First-principles data

[r²SCAN] (110) Mg₄P₆ON₁₂ surface in No. 217 (remark: may be polar): specific surface energy = 2.32 J/m2
[r²SCAN] (103) RuOsIr₄Zn₂Ga₄Ge₄ surface in No. 34: specific surface energy = 1.58 J/m2
[r²SCAN] (111) B2 cobalt monoaluminide surface in No. 221: specific surface energy = 2.61 J/m2
[r²SCAN+rVV10] platinum telluride Pt₈Te in No. 139, (211) facet: specific surface energy = 1.55 J/m2
[r²SCAN] (010) brownmillerite C2A surface: specific surface energy = 1.62 J/m2
[r²SCAN+rVV10] (310) Nb₅SiSb₂ surface in No. 140: specific surface energy = 2.03 J/m2
[r²SCAN] Cu2HgTiS4 in P-42m, (100) surface: specific surface energy = 0.44 J/m2
[r²SCAN] hafnium nitride Hf₄N₅ in No. 87, (100) facet: specific surface energy = 1.70 J/m2